We ran HSE06 hybrid DFT on a (11-20) thin film of AuBi2As (film thickness ~10 Å, plane indexed on the ordered lattice) and found that its calculated band gap is 0.00 eV.
We ran HSE12 on VNbCSn in P-6m2 and found that its calculated band gap is 0.00 eV.
When the (110) surface of Sc3PdNi2 in P4/mmm (6.7 Å film) is calculated with HSE06 hybrid DFT, the calculated band gap is 0.00 eV.
When Y4CSn2 in I4/mmm is calculated with SG4, the calculated band gap is 0.00 eV.
When L12 AuCu3 is calculated with AM05, the calculated band gap is 0.00 eV. Measurements on it find a band gap of 0 eV (a metal, no gap).
We ran HISS on ZrTi2WC4 in C2/m and found that its calculated band gap is 0.00 eV.
When the (11-20) facet of TiWN2 in P3m1 (6.1 Å thin film) is calculated with HSEsol, the calculated band gap is 0.00 eV.
When the (110) facet of Ti2NbPd in P4/mmm (11.2 Å thin film) is calculated with HSE06 hybrid DFT, the calculated band gap is 0.00 eV.
When the (100) surface of Ta4W in I4/m (7.3 Å film) is calculated with HSE06 hybrid DFT, the calculated band gap is 0.00 eV.
We ran HSE06 hybrid DFT on a sheet of Tl2ReBr6 in C2/m (2 layers) (remark: not the ground state) and found that its calculated band gap is 2.23 eV.
We ran r2SCAN meta-GGA on Cs2OsCl6 in Fm-3m and found that its calculated band gap is 0.00 eV.
We ran HSE06 hybrid DFT on the (110) surface of Ni5As2 in Ibam (10.3 Å film) and found that its calculated band gap is 0.00 eV.
When the (001) surface of La2NiS in Cmcm (8.2 Å film) is calculated with HISS, the calculated band gap is 0.00 eV.
We ran HSE12s+SOC on a (10-10) thin film of Y3PtIn3Sn2 (around 13 Å in thickness, indices relative to the ordered structure's axes, outermost Sn exchanged for Si) and found that its calculated band gap is 0.00 eV.
When a (100) thin film of TaRu2Ge (film thickness ~8 Å, plane indexed on the ordered lattice) is calculated with r2SCAN meta-GGA, the calculated band gap is 0.00 eV.
We ran HSE06 hybrid DFT on BaGaGeH in P3m1 and found that its calculated band gap is 0.83 eV.
We ran HSE06 hybrid DFT on the (11-20) facet of ScAgGa in P63/mmc (8.9 Å thin film) and found that its calculated band gap is 0.00 eV.
We ran HSE06 hybrid DFT on Fr2Cs2CuBr3 in Cmmm and found that its calculated band gap is 2.55 eV.
When YGaGe in P3m1 is calculated with OFR2, the calculated band gap is 0.00 eV.
We ran HSE06 hybrid DFT on the (010) facet of ordered In0.25Al0.75Sb in Cm (6.6 Å thin film) and found that its calculated band gap is 0.60 eV.
We ran HSE06 hybrid DFT on Zr4WZn3 in P4/mmm and found that its calculated band gap is 0.00 eV.
We ran HSE06 hybrid DFT on V2Ru3Ge2 in R3m and found that its calculated band gap is 0.80 eV.
When Mg8Au3Bi2 in Cmmm is calculated with HSE12s, the calculated band gap is 0.00 eV.
When the (100) facet of CaAg2Zn2 in I4/mmm (6.3 Å thin film) is calculated with HSE06 hybrid DFT, the calculated band gap is 0.00 eV.
We ran TASK on K2Po in Fm-3m and found that its calculated band gap is 4.11 eV.
When a 2D sheet of Hf2SiAsTe2 in P-4m2 (layer count 1) is calculated with HSE06+D3(BJ), the calculated band gap is 0.00 eV.
When the (100) surface of ScZrTaO6 in P42nm (7.2 Å film) is calculated with r2SCAN meta-GGA, the calculated band gap is 3.86 eV.
When a (100) thin film of BeZn2Te3 (t_film ≈ 8 Å, surface ∥ parent {110}_cubic) is calculated with PBEsol+D3, the calculated band gap is 2.15 eV.
When SrMgZn in P4/nmm is calculated with HSE03, the calculated band gap is 0.00 eV.
When the (101) facet of rutile SnO2 (10.7 Å thin film) is calculated with TASK, the calculated band gap is 1.99 eV. Experiment gives bulk SnO2 (P42/mnm) a band gap of 3.5 eV (approximate).
We ran HSE06 hybrid DFT on the (110) facet of CsPSSe2 in Immm (5.7 Å thin film) and found that its calculated band gap is 2.73 eV.
When ordered CuCNSe0.5S0.5 in Pm is calculated with r2SCANh, the calculated band gap is 3.04 eV.